{"compound": "Ti5In2N3", "space_group": "R-3m", "method": "PET-OMat-S (machine-learned potential)", "elastic constant C44 [GPa]": 96.18, "Poisson's ratio (Hill average)": 0.243, "longitudinal speed of sound in a polycrystal [km/s]": 6.507, "transverse speed of sound in a polycrystal [km/s]": 3.793, "elastic Debye temperature [K]": 525.4}
{"compound": "Zr3Rh2PdAl3", "space_group": "P-62m", "method": "DFT (r2SCAN)", "volume [Å³ per atom]": 17.3}